Calculated properties

ThZr2GeO8 (No. 8)
functional: r²SCAN
E_form: -3.35 eV/atom